* Co3Au3Al2 (Fmmm): PBEsol net magnetic moment μ 0.32 Bohr magnetons per atom
* ScTiO3 (R-3c), lattice parameters set to ScYO3 values: r2SCAN net magnetic moment μ 0.20 Bohr magnetons per atom
* Fe4PtNi3 (I4/mmm), lattice parameters set to Fe4CoNi3 values: PW91 net magnetic moment μ 1.51 Bohr magnetons per atom
* NaCrP2S7 (C2), under biaxial strain of -1.2% in the (001) plane: PBE0 net magnetic moment μ 0.27 Bohr magnetons per atom
* Eu2CdB6O12 (R-3): PBE+U net magnetic moment μ 0.67 Bohr magnetons per atom
* Sr4V2Fe7O17 (C2): PBE+U net magnetic moment μ 0.27 Bohr magnetons per atom
* WNbCrN3 (R32): SCAN net magnetic moment μ 0.31 Bohr magnetons per atom
* SbVP2Cl2 (P-6m2): PBE (remark: doubtful) net magnetic moment μ 0.05 Bohr magnetons per atom